DFT (r2SCAN) gives the (110) surface of Nd2Ni2In [I41/amd] (no spin) an electron work function of 3.39 eV.

DFT (r2SCAN) gives Ca4MnSi3 [I4/mcm] a calculated E_gap of 0.00 eV.

rev-vdW-DF2 predicts that Rh9(NH3)2(AsS)9 [P21] has a calculated E_gap of 0.50 eV.

DFT (r2SCAN) predicts that Co2RhPt [P2/m] has a maximum on-site magnetic moment of 2.21 μB, a magnetic polarization J of 1.23 T, a modulus of the electron spin polarization P(EF) of 45 % and an energy by which FM order is favored over the best competing order of 61 meV per magnetic atom.

DFT (r2SCAN) gives the (211) face of GaBAs2 [I-42d] a specific surface energy of 1.05 J/m2.

DFT (r2SCAN) predicts that ReMn7Co16Si8 [Fm-3m] has a formation energy from the elements of -0.44 eV atom⁻¹.

DFT (r2SCAN) gives Ir2BeSi [Fm-3m] a formation energy from the elements of -0.69 eV atom⁻¹.

DFT (r2SCAN) predicts that ordered SmGe0.5Si0.5 [Amm2] has a density ρ of 7.04 g/cm^3, an energy relative to the most stable decomposition products of 8 meV atom⁻¹ and a DOS at the Fermi level of 0.53 per eV per atom.